{"compound": "GaRhCuTi", "space_group": "F-43m", "method": "DFT-PBEsol", "average volume per atom [Å^3/atom]": 13.6}
{"compound": "NbTaSr2O7", "space_group": "Cm", "method": "DFT-PBEsol", "mean electronic dielectric constant ε∞": 3.390, "n∞ (orientational average)": 1.841}